First-principles data

When Mg3HgTe4 in I-42m, No. 121 is calculated with an independent-particle absorption spectrum (r²SCAN, shifted to G0W0's gap), the calculated absorption onset offset E_onset − E_g is 0.02 eV, the 589 nm birefringence is 0.020 and the 589 nm refractive index is 2.57.